Computed values

Formula & Space group & System & Method & Remark & Result \\
\hline
MgO$_2$Zn & P$\bar{6}$m2, hexagonal & - & r2SCAN & - & cell length a 3.472 Å; lattice constant c 4.276 Å; density 4.528 g/cm^3; mean nearest-neighbor separation 2.004 Å; minimum distance from O to its nearest neighbors 2.004 Å; distance from oxygen to the furthest atom in its first coordination sphere 2.138 Å \\
BaRh$_2$Sn$_2$ & I4/mmm, tetragonal & - & HSE06 & - & formation energy from the elements -0.75 eV atom⁻¹ \\
AlCoNiRh & Pmmm, orthorhombic & - & r2SCAN & doubtful & lowest zone-centre optic mode frequency (negative when imaginary) 169.8 cm⁻¹ \\
antifluorite Li$_2$O & - & ε$_{biax}$ = -4.5% in the (110) plane, all other strains zero & LDA & - & computed direct band gap 6.590 eV \\
SrRu2As2 & I4/mmm & - & PBEsol & - & density of electronic states g(E) within roughly 0.2 eV on either side of the Fermi level 0.341 states/eV per atom; ħω_p (directional average) 3.461 eV; free-carrier plasma energy in the ab plane 3.219 eV; Drude ħω_p (c-axis component) 3.899 eV; ⟨ρλ⟩ (orientational average) 21.91 10⁻¹⁶ Ω m²; (ρλ)_ab 24.39 10⁻¹⁶ Ω m² \\
Al$_2$AsIn$_2$Sb$_3$ & R3m, rhombohedral & - & optB88-vdW & - & atomic volume 31.3 A^3/atom \\
Ta3WCo2 & Fmm2 & - & MACE-MPA-0 (machine-learned potential) & - & atomic volume 15.2 A^3/atom \\
CuGaHg$_2$S$_2$Te$_2$ & C2, monoclinic & - & optPBE-vdW & - & mixing energy relative to CuHg$_2$GaTe$_4$ and CuHg$_2$GaS$_4$ in the I$\bar{4}$2m structure 15.22 meV atom⁻¹ \\